Simulation summary

Calculations on Li4TeO5 [#2] with DD-r2SCANH with spin-orbit coupling yield a smallest vertical gap relative to the band gap Eg, both from DD-r2SCANH of 0.19 eV.
Calculations on kesterite Cu2ZnSnS4 with DD-r2SCANH with spin-orbit coupling yield a smallest vertical gap relative to the band gap Eg, both from DD-r2SCANH of 0.00 eV.
With DD-r2SCANH, we obtain for β-cristobalite SiO2 [#227] a smallest vertical gap relative to the band gap Eg, both from DD-r2SCANH of 0.00 eV.
Calculations on Mg4Zn4TeS7 [#216] with DD-r2SCANH with spin-orbit coupling yield a smallest vertical gap relative to the band gap Eg, both from DD-r2SCANH of 0.00 eV.
Calculations on NaMgZnAlS4 [#82] with DD-r2SCANH with spin-orbit coupling yield a smallest vertical gap relative to the band gap Eg, both from DD-r2SCANH of 0.00 eV.
With DD-r2SCANH with spin-orbit coupling, we obtain for Ca2SnO4 [#55] a smallest vertical gap relative to the band gap Eg, both from DD-r2SCANH of 0.11 eV.
Calculations on Zn4TeS3 [#121] with DD-r2SCANH with spin-orbit coupling yield a smallest vertical gap relative to the band gap Eg, both from DD-r2SCANH of 0.00 eV.
With DD-r2SCANH with spin-orbit coupling, we obtain for normal spinel Mg2SnO4 [#227] a smallest vertical gap relative to the band gap Eg, both from DD-r2SCANH of 0.00 eV.
Calculations on YBiHf2O8 [#3] with DD-r2SCANH with spin-orbit coupling yield a smallest vertical gap relative to the band gap Eg, both from DD-r2SCANH of 0.00 eV.